Calculated properties

crystal & case & functional & remark & result \\
\hline
β-Si3N4(0001) with 6.0 OH and 6.0 NH per nm², carrying the product of Ru(dmbd)(CO)3 → Ru(dmbd)(CO)2* + CO & reaction Ru(dmbd)(CO)2* + H2 → Ru(dmbd)(CO)2(H2) (which leaves the surface), 1.50 nm² cell & r2SCAN+rVV10 & not checked against measurements; the slab has a lower form & adsorbed-product state energy with respect to the isolated reactants -0.23 eV; reaction energy between isolated reactants and isolated products 0.39 eV; desorption energy of the gaseous by-product 0.61 eV \\
a-Al$_2$O$_3$ with an OH site density of 7.2 sites/nm² & reaction [C2H5O]* + MoCl5 → Cl* + [C2H5O]MoCl4 at a full inhibitor layer of ethanol (bound by EtOH + OH* → C2H5O* + H2O; 5.4 per nm²), less one molecule per cell,, cell footprint 1.11 nm² & HSE06-D3(BJ)//r2SCAN+rVV10 & not checked against measurements; in the adsorbed product the ligand only bridges to the surface; one patch of a glass that a learned potential made; the slab has a lower form & adsorbed-product state energy with respect to the isolated reactants -0.90 eV \\
bromine transfer from adsorbed SiBrI$_3$ to the Si-terminated TiSi(210) surface (b < c < a setting) to form adsorbed SiI$_3$ & - & rev-vdW-DF2 & not checked against measurements; an adsorbate has partly split & energy change of the surface reaction, each species adsorbed on its own -0.68 eV \\
reaction cyclo[C(CHC)CHCHCHCH]* → CHCHCHC(CH)CHC* on Rh(111) precovered with 4.0 CO per nm² & 1.01 nm² of surface per periodic cell & rev-vdW-DF2 & not checked against measurements & energy change of the surface reaction, each species adsorbed on its own 0.66 eV \\
reaction AlH(Me-amd)* → Al(Me-amd)* + H* on Al/Ir-terminated IrAl(110) & Me-amd: N,N'-dimethylacetamidinate & r2SCAN+rVV10//rev-vdW-DF2 & this method puts whole depositions too far uphill; a bond is so stretched that an adsorbate may be little more than its pieces & energy change of the surface reaction, each species adsorbed on its own 0.00 eV \\
Si(100)-(2×1) with H-Si-Si-H surface dimers (one H per dimer atom) & reaction Si-H* + MoO2Cl2 → Si-Cl* + MoHO2Cl, cell footprint 1.18 nm² & HSE06-D3(BJ)//r2SCAN+rVV10 with a ωB97M-V cluster correction & not checked against measurements & adsorbed-product state energy with respect to the isolated reactants -0.28 eV; reaction energy between isolated reactants and isolated products 0.31 eV; desorption energy of the gaseous by-product 0.58 eV \\
clean Cu(111) & reaction SiH(NMe2)3 → Si(NMe2)3* + H* (SiH(NMe2)3 = tris(dimethylamino)silane), cell footprint 0.88 nm² & RPBE//r2SCAN+rVV10 & not checked against measurements & reaction energy before product desorption, relative to the separated reactants, with the surface annealed 1.23 eV \\
TiN(111), with a full layer of F in the places of the next N & reaction F* + H2 → H* + HF, 0.93 nm² cell & rev-vdW-DF2//r2SCAN+rVV10 & not checked against measurements & reaction energy between isolated reactants and isolated products 1.50 eV \\
loss of one O atom from adsorbed CHCHO to the Pt(111) surface, leaving C$_2$H$_2$* and O* & - & rev-vdW-DF2 & not checked against measurements & energy change of the surface reaction, each species adsorbed on its own 0.40 eV \\
loss of one Cl atom from adsorbed AlHCl$_2$ to the Co(0001) surface, leaving AlHCl* and Cl* & - & optB88-vdW//rev-vdW-DF2 & this method puts whole depositions too far uphill; a bond is so stretched that an adsorbate may be little more than its pieces & energy change of the surface reaction, each species adsorbed on its own -0.04 eV \\
low-cristobalite SiO$_2$(101) carrying 4.9 single (non-geminal) silanols per nm² & reaction O-H* + SiMe3(NMe2) → O-SiMe3* + HNMe2 (SiMe3(NMe2) = (dimethylamino)trimethylsilane), cell footprint 1.63 nm² & HSE06-D3(BJ)//r2SCAN+rVV10 & not checked against measurements & adsorbed-product state energy with respect to the isolated reactants -1.27 eV; reaction energy between isolated reactants and isolated products -1.00 eV; desorption energy of the gaseous by-product 0.28 eV \\
reaction NiCl2* + SiH3* → NiCl* + SiH3Cl* on Ni-terminated δ-Ni2Si(100) (axes b < a < c) & - & optB88-vdW//rev-vdW-DF2 & this method puts whole depositions too far uphill & energy change of the surface reaction, each species adsorbed on its own 0.33 eV \\
Ir(211): cyclo[CH$_2$CH$_2$CH$_2$CH$_2$CH$_2$CH$_2$]* → cyclo[CH$_2$CH$_2$CH$_2$CH$_2$CH$_2$CH]* + H* & - & optB88-vdW//rev-vdW-DF2 & not checked against measurements & energy change of the surface reaction, each species adsorbed on its own -0.52 eV \\
bond cleavage step SiCl$_2$N(C(CH$_3$)(NCH$_3$))(CH$_3$)* → SiClN(C(CH$_3$)(NCH$_3$))(CH$_3$)* + Cl* on the Si termination of IrSi(011) in the b < a < c setting & - & rev-vdW-DF2 & not checked against measurements & energy change of the surface reaction, each species adsorbed on its own -0.74 eV \\
surface reaction SiHCH2CHCH2* → SiCH2CHCH2* + H* on the Si-terminated PtSi(011) surface (axes b < a < c) & - & optB88-vdW//rev-vdW-DF2 & not checked against measurements & energy change of the surface reaction, each species adsorbed on its own -0.17 eV \\
*Al(CH$_3$)$_2$Cl$_2$ → *Al(CH$_3$)Cl$_2$ + *CH$_3$ on the Al-terminated (110) facet of Al$_3$Ti & - & RPBE//rev-vdW-DF2 & this method puts whole depositions too far uphill & energy change of the surface reaction, each species adsorbed on its own -0.16 eV \\
the reaction AlF* → Al* + F* on Mo(111) & - & r2SCAN+rVV10//rev-vdW-DF2 & this method puts whole depositions too far uphill & energy change of the surface reaction, each species adsorbed on its own 0.22 eV \\
decomposition of adsorbed SiCl$_3$CH$_3$ to adsorbed CH$_3$ and adsorbed SiCl$_3$ on the Ru(0001) surface & - & RPBE//rev-vdW-DF2 & not checked against measurements & energy change of the surface reaction, each species adsorbed on its own -0.96 eV \\
Si$_4$O$_5$N$_2$ in the amorphous state & reaction Si-O + HF → Si-F + H-O of one molecule with one Si-O bond, one typical bond, r = 1.61 Å, θ(Si–O–Si) = 167°, nearest neighbors of attacked Si: 2 O and 2 N, of leaving O: 2 Si & r2SCAN on r2SCAN+rVV10 geometries & the same calculation in r2SCAN+rVV10 missed its lab check on reaction energies; a learned potential made the glass & E(product) − E(empty glass) − E(free molecule) 0.31 eV \\
the reaction CH3CH* → CH3* + CH* on Si-terminated Mo3Si(110) & - & r2SCAN+rVV10//rev-vdW-DF2 & not checked against measurements & energy change of the surface reaction, each species adsorbed on its own 0.00 eV \\
hydrogen transfer from adsorbed SiH$_2$ to the Si-terminated HfSi(210) surface (b < c < a setting) to form adsorbed SiH & - & r2SCAN+rVV10//rev-vdW-DF2 & not checked against measurements & energy change of the surface reaction, each species adsorbed on its own 0.37 eV \\
amorphous Hf2Si2O5N2 & reaction Hf-O + H2O → Hf-OH + H-O of one molecule with one Hf-O bond, at one 2.21 Å bond picked for a low transition state, with the attacked Hf bonded to 6 O, and the leaving O to 3 Hf at angles of 99° and 137° to the bond & r2SCAN on r2SCAN+rVV10 geometries & the same calculation in r2SCAN+rVV10 missed its lab check on reaction energies; a learned potential made the glass; other bonds change too; the search is unsure in glasses with a metal; the attacked bond doesn't fully break & E(product) − E(empty glass) − E(free molecule) -1.60 eV \\
dissociation of adsorbed NH$_2$ into adsorbed NH and H on N-covered, Si-terminated tetragonal MoSi$_2$(112) (9.7 N nm⁻²) & 1.24 nm² of surface per periodic cell & rev-vdW-DF2 & not checked against measurements; the surface itself rearranges; the layer rearranges into a lower form than its reference; the layer has a lower arrangement that the search missed; may include a further rebuilding of the surface & energy change of the surface reaction, each species adsorbed on its own -0.44 eV \\
Ge(100)-(2×1) surface with every surface dimer terminated by one Br per atom & etch step (*Ge)2(*GeBr)GeBr → the surface without it + GeBr2(g) (GeBr2 leaving, with its neighbour's Br), simulation cell with a 1.28 nm² cross-section parallel to the surface & RPBE//r2SCAN+rVV10 & r2SCAN+rVV10 missed its lab check on desorption; for the first to leave a perfect terrace & reaction energy with the separated products as the final state 1.69 eV; product desorption energy -0.28 eV \\